{"compound": "HfTaGe", "space_group": "P4/nmm", "system": "(001) surface, 14.8 Å film", "method": "r²SCAN+SOC", "E_vac − EF [eV]": 2.95}
{"compound": "ScPt2Zn", "space_group": "P4/mmm", "system": "(110) surface, 9.3 Å film", "method": "PBEsol", "E_vac − EF [eV]": 4.33}
{"compound": "monoclinic Mn₃Ga₂Al₂", "space_group": "C2/m, monoclinic", "system": "(100) face, 12.1 Å thick film", "method": "PBEsol", "E_vac − EF [eV]": 4.37}
{"compound": "Y2Rh2Zn", "space_group": "Immm", "system": "(010) surface, 8.7 Å film", "method": "HSE06", "E_vac − EF [eV]": 3.33}
{"compound": "Zr₃Mn₃Ge₂Si", "system": "slab cut parallel to the (10-10) plane, around 11 Å in thickness, indices relative to the ordered structure's axes", "method": "PBEsol", "E_vac − EF [eV]": 3.65}
{"compound": "LaAu", "system": "slab cut parallel to the (001) plane, thickness of about 9 Å, with substitution of the outermost Au by Cu", "method": "HSE06", "remark": "doubtful: this k-mesh is coarse for a metal", "E_vac − EF [eV]": 2.68}
{"compound": "orthorhombic Ru₄Ni", "space_group": "Immm, orthorhombic", "system": "(010) face, 5.5 Å thick film", "method": "PBEsol", "E_vac − EF [eV]": 5.01}
{"compound": "monoclinic LaRhGe", "space_group": "C2/m, monoclinic", "system": "(001) face, 10.4 Å thick film", "method": "r2SCAN", "E_vac − EF [eV]": 2.51}
{"compound": "tetragonal CaPtPdGa₂", "space_group": "P4/nmm, tetragonal", "system": "(100) face, 6.1 Å thick film", "method": "PBEsol", "E_vac − EF [eV]": 3.80}
{"compound": "Sr₄ZnIn", "system": "slab cut parallel to the (110) plane, thickness of about 8 Å, with substitution of the outermost In by Ga", "method": "r2SCAN", "E_vac − EF [eV]": 2.78}
{"compound": "HfPtNiIn", "system": "slab cut parallel to the (110) plane, thickness t ≈ 9 Å", "method": "PBEsol", "E_vac − EF [eV]": 4.26}
{"compound": "ScRhPtIn", "system": "slab cut parallel to the (100) plane, thickness of about 11 Å, with substitution of the outermost In by Ga", "method": "r2SCAN", "E_vac − EF [eV]": 3.96}
{"compound": "Ir4Co", "system": "(0001) film, about 11 Å thick ({111} on the underlying cubic axes), with Ru for the outermost Ir", "method": "LDA", "E_vac − EF [eV]": 5.45}
{"compound": "hexagonal CoNiAs", "space_group": "P-62m, hexagonal", "system": "(10-10) face, 20.8 Å thick film", "method": "r2SCAN", "E_vac − EF [eV]": 4.82}
{"compound": "LiFeO3", "space_group": "Pnna", "system": "(100) surface, 7.1 Å film", "method": "PBEsol", "remark": "not the ground state", "E_vac − EF [eV]": 6.38}
{"compound": "SrCuNiP2", "space_group": "I-4m2", "system": "(100) surface, 12.0 Å film", "method": "LDA", "E_vac − EF [eV]": 3.71}
{"compound": "tetragonal Ti₃Ni₅", "space_group": "P4/mmm, tetragonal", "system": "(110) face, 8.7 Å thick film", "method": "WC", "E_vac − EF [eV]": 3.88}
{"compound": "tetragonal MoCo₈", "space_group": "I4/mmm, tetragonal", "system": "(101) face, 12.7 Å thick film", "method": "PBEsol", "remark": "doubtful", "E_vac − EF [eV]": 4.66}
{"compound": "Heusler MnRu2Ga", "space_group": "Fm-3m", "system": "(110) surface, 8.4 Å film", "method": "SOGGA", "remark": "not the ground state", "E_vac − EF [eV]": 4.61}
{"compound": "rhombohedral MgHf₂C", "space_group": "R3m, rhombohedral", "system": "(11-20) face, 6.5 Å thick film", "method": "HISS", "E_vac − EF [eV]": 3.23}
{"compound": "tetragonal CaY₂O₂", "space_group": "I4/mmm, tetragonal", "system": "(100) face, 3.9 Å thick film", "method": "r2SCAN", "E_vac − EF [eV]": 2.79}
{"compound": "cubic MgZrZn₂", "space_group": "Fm-3m, cubic", "system": "(110) face, 20.7 Å thick film", "method": "r²SCAN+D3(BJ)", "E_vac − EF [eV]": 4.38}
{"compound": "Ag9Cu", "space_group": "P4/mmm", "system": "(110) surface, 6.1 Å film", "method": "r2SCAN", "E_vac − EF [eV]": 4.34}
{"compound": "AgCu5Zn4", "space_group": "P4/mmm", "system": "(101) surface, 5.7 Å film", "method": "LDA", "E_vac − EF [eV]": 4.55}
{"compound": "monoclinic Ca₂AlF₈", "space_group": "C2/m, monoclinic", "system": "(100) face, 13.1 Å thick film", "method": "WC", "E_vac − EF [eV]": 7.42}
{"compound": "tetragonal iridium monoboride", "space_group": "P4/nmm, tetragonal", "system": "(100) face, 12.8 Å thick film", "method": "r²SCAN+SOC", "E_vac − EF [eV]": 5.06}
{"compound": "orthorhombic La₃FeC₃", "space_group": "Cmcm, orthorhombic", "system": "(100) face, 8.6 Å thick film", "method": "r2SCAN", "remark": "doubtful", "E_vac − EF [eV]": 2.64}
{"compound": "Rh2Ni3", "space_group": "Immm", "system": "(001) surface, 19.2 Å film", "method": "WC", "E_vac − EF [eV]": 4.45}
{"compound": "tetragonal tetraberyllium boride", "space_group": "P4/nmm, tetragonal", "system": "(100) face, 8.3 Å thick film", "method": "rev-vdW-DF2", "E_vac − EF [eV]": 5.05}
{"compound": "ZrPdAg", "space_group": "I4mm", "system": "(110) surface, 12.3 Å film", "method": "TASK", "E_vac − EF [eV]": 3.85}
{"compound": "orthorhombic YAlC", "space_group": "Cmcm, orthorhombic", "system": "(110) face, 16.2 Å thick film", "method": "r2SCAN", "E_vac − EF [eV]": 3.23}
{"compound": "tetragonal Hf₄CoP", "space_group": "P4/mcc, tetragonal", "system": "(101) face, 4.0 Å thick film", "method": "PBEsol", "E_vac − EF [eV]": 3.83}